Simulation summary

Within HSE06 on r2SCAN geometries, a Zn atom (bonded to 4 O; 3.08 Å from the defect) at an O vacancy holding one H (charge +1; as H on metal; the missing O was bonded to 1 Ga and 3 Zn; nearest metals Ga at 1.8 Å, Zn at 1.9 Å, Zn at 2.9 Å, Zn at 3.1 Å and Ga at 3.3 Å) in a-InGaZnO4 (cooling rate 3 K/ps) (remark: such values missed their lab check; a learned potential made the glass; includes a lasting rearrangement of the glass) is found to have a quadrupole coupling C_Q of ⁶⁷Zn of -22.9 MHz. An O atom (bonded to 4 In; 3.53 Å from the defect) at interstitial H (charge +1; as a hydroxyl; nearest metals In at 2.7 Å, In at 2.7 Å, In at 2.8 Å, In at 2.8 Å and In at 2.9 Å) in amorphous multicomponent oxide with In, Ga and Zn cations in a mole ratio of 10:1:1 was studied in HSE06 on r2SCAN geometries (remark: such values missed their lab check; a learned potential made the glass), where its quadrupole coupling C_Q of ¹⁷O equals 2.17 MHz. Within ωB97X-D3(BJ), gaseous CF3O⁻ (singlet, anion of: trifluoromethoxy radical) is found to have a C-F bond length of 1.427 Å and a C-O distance of 1.219 Å. Within RPBE ΔSCF on r2SCAN+rVV10 geometries, a C atom (in C9H15Pt; bonded to H, 2 C and Pt, and to Ru of the surface; C-C 1.46 to 1.48 Å, C-Pt 2.41 Å, C-surface Ru 2.32 Å; one of 2 alike) of the adsorbed product of the step Pt(MeCp)Me3 → C9H15Pt* + H* (Pt(MeCp)Me3 dissociates at a C-H bond of the ring's methyl) on bare Ru(0001) (coverage 0.99 per nm²) (remark: not checked against measurements; the product may have lower forms) is found to have a core-level C 1s binding-energy shift (relative to C bonded to H, 2 C and Pt in gaseous Pt(MeCp)Me3, 1.43, 1.43 and 2.33 Å from its heavy neighbours, after adding the adsorbate-free surface's work function) of -0.04 eV. the gas-phase silylation Pt(MeCp)(CH3)3 + Si2H6 → Pt(MeCp)(SiH3)(CH3)2 + SiH3CH3 was studied in PW6B95-D3(BJ)//ωB97X-D3(BJ) (remark: not checked against measurements; part of the path wasn't followed, so the barrier may be higher; a far lower saddle may exist), where its activation enthalpy at 298 K (from separated reactants, singlet path) equals 144.4 kJ/mol. A Ga atom (neighbours O at 1.83, 1.84, 1.85 and 1.87 Å; H at 2.13 Å; nearest metal Ga at 2.78 Å; 2.13 Å from the defect) at interstitial H (charge 0; as H on metal; nearest metals Ga at 2.1 Å, Ga at 2.2 Å, Ga at 2.9 Å, Ga at 2.9 Å and In at 3.1 Å) in a-InGaO (In:Ga = 1:5) was studied in DFT (r2SCAN) (remark: a learned potential made the glass; the structure isn't a minimum in HSE06; this form is never the stable one in HSE06), where its net s spin on the atom (in its PAW sphere) equals -0.006 electrons, its net p spin on the atom (in its PAW sphere) equals -0.006 electrons and its net d spin on the atom (in its PAW sphere) equals 0.007 electrons. Within HSE06 ΔSCF on r2SCAN+rVV10 geometries, a surface Hf atom (bonded to 4 O and 2 F, and to Cl of the adsorbate; 1.0 Å below the adsorbate-free surface's top heavy atom) beside intact adsorbed HfCl4 on fluorinated m-HfO2(001) with 7.6 bridging F/nm² (surface coverage 0.95 nm⁻²) (remark: its lab check passed, but had no case like this; one of several forms of this termination; the surface is metastable, as it has a lower form; its calibration, in a metal, may not carry over; less sure for a transition metal in a compound) is found to have a core-level Hf 4f7/2 binding energy (from the vacuum level of the adsorbate-free surface, calibrated to one measured line) of 22.65 eV. The vacancy–H complex (V(N)–H(i)) in orthorhombic disilicon dinitride oxide [Cmc21, No. 36] (charge +1, spin 1/2, about C1 symmetry, nucleus: N with 3 Si at 1.70 to 1.73 Å, 3.17 Å from the atom with the most spin) was studied in hybrid DFT (HSE06) (remark: this charge is never the stable one), where its net p spin on the atom (in its PAW sphere) equals 0.033 electrons.